According to optB88-vdW, ZrTiS4 in P-3m1 (strained +3.6% in shear between [0001] and [1-100]) has a strain energy Es of 1.091 meV per atom and a shear stress of 0.434 GPa.
At the WC level, TmNiAs in F-43m (fixed TmNiSb cell) (remark: doubtful: the cells may be in different spin or electronic states, so their differences needn't come from the stated change) shows a net magnetic moment μ of 0.58 Bohr magnetons per atom.